Task: estimate the r2SCAN+rVV10 result for RuN3Cl2 (P-1) (remark: with a line 80% as strong at 127 cm⁻¹).
Answer: strongest Raman line between 120 and 400 cm⁻¹ 122 cm⁻¹